DFT results

germania (GeO$_2$) (space group Pnma, No. 62), (100) surface, t$_{film}$ = 9.7 Å | DFT-r2SCAN | E$_{vac}$ − E$_{VBM}$: 7.27 eV
SrCu$_2$Se$_2$(11$\bar{2}$0) (space group P$\bar{3}$m1, No. 164), t$_{film}$ = 4.1 Å | r2SCAN+D3(BJ) | E$_{vac}$ − E$_{VBM}$: 3.84 eV
Sc$_2$InAlN$_4$(110) (space group P4/mmm, No. 123), t$_{film}$ = 4.4 Å | DFT-PBEsol | E$_{vac}$ − E$_{VBM}$: 3.91 eV
CaAl$_2$Se$_4$, (100)-cut slab, with a thickness of about 7 Å, orientation given in the ordered crystal's own axes | TASK | E$_{vac}$ − E$_{VBM}$: 6.65 eV
CaAl2Si2-type BaMg2As2 (space group P-3m1), (11-20) surface, 6.7 Å film | r2SCAN+rVV10 | E$_{vac}$ − E$_{VBM}$: 3.96 eV
zirconium dioxide (ZrO$_2$) (space group C2/m, No. 12), (110) surface, t$_{film}$ = 9.0 Å | HISS+SOC | E$_{vac}$ − E$_{VBM}$: 8.73 eV
LiZnCl$_3$, neutral Cl-site vacancy (2-fold site) in a sheet, 40-atom host supercell | DFT-HSE06 (remark: doubtful) | E$_{vac}$ − E$_{VBM}$: 6.41 eV
GaAl2N3 (space group P31m), (10-10) surface, 9.4 Å film | DFT-PBEsol | E$_{vac}$ − E$_{VBM}$: 5.92 eV
Mg$_2$CdZn$_2$S$_5$(100) (space group I$\bar{4}$m2, No. 119), t$_{film}$ = 5.9 Å | DFT-HSE06 | E$_{vac}$ − E$_{VBM}$: 6.61 eV
tolovkite (IrSbS), (001) surface, t$_{film}$ = 15.1 Å | DFT-HSE06 | E$_{vac}$ − E$_{VBM}$: 5.35 eV
NaCrF$_6$(001) (space group Fm$\bar{3}$m, No. 225), t$_{film}$ = 4.1 Å | DFT-r2SCAN | E$_{vac}$ − E$_{VBM}$: 8.06 eV
calcium hexafluorotitanate (CaTiF$_6$), (001)-cut slab, about 8 Å thick, with bromine in place of the outermost fluorine | HSE12s | E$_{vac}$ − E$_{VBM}$: 8.57 eV
Ca$_2$MnBr$_6$, ultrathin sheet | HSE12s | E$_{vac}$ − E$_{VBM}$: 7.95 eV
potassium dithiomolybdate (K$_2$MoO$_2$S$_2$) (space group C2/c, No. 15), (001) surface, t$_{film}$ = 12.3 Å | DFT-HSE06 | E$_{vac}$ − E$_{VBM}$: 6.47 eV
SrPtTeO$_6$(11$\bar{2}$0) (space group P312, No. 149), t$_{film}$ = 5.2 Å | DFT-r2SCAN | E$_{vac}$ − E$_{VBM}$: 6.33 eV
Ba2HgAsSb (space group P21/m), (100) surface, 15.3 Å film | vdW-DF3-opt1 | E$_{vac}$ − E$_{VBM}$: 3.15 eV